{"formula": "CsZnAs", "sg": "P63/mmc", "xc": "GAM", "bulk modulus [GPa]": 23}
{"formula": "rhombohedral ZnSnF6 (zinc hexafluorostannate)", "sg": "R-3, No. 148", "xc": "DFT (PBEsol)", "volume [Å³ per atom]": 11.3}